DFT results

According to PBEsol on HSE06 geometries, a defect pair of an oxygen substitutional on arsenic and a missing gallium atom in ZB gallium arsenide (charge -1, spin 1/2, about Cs symmetry, nucleus: Ga with 4 As at 2.46 to 2.50 Å, 2.47 Å from the atom with the most spin, mean of 2 alike) (remark: the isotropic part lacks core polarization) has a gallium-69 contact hyperfine constant of 42.7 MHz and a Ga-69 dipolar hyperfine constant A_dip (A∥ = A_iso + 2A_dip) of 8.75 MHz. According to DD-PBE0 on HSE06 geometries, a missing gallium atom in beta-gallium oxide (charge -1, spin 1, on the Ga site with 4 O at a mean 1.84 Å, about C2h symmetry, nucleus: Ga with 6 O at 1.93 to 2.10 Å, 3.47 Å from the atom with the most spin, mean of 2 alike) (remark: the isotropic part lacks core polarization) has a gallium-69 contact hyperfine constant of -1.02 MHz and a Ga-69 dipolar hyperfine constant A_dip (A∥ = A_iso + 2A_dip) of 0.21 MHz.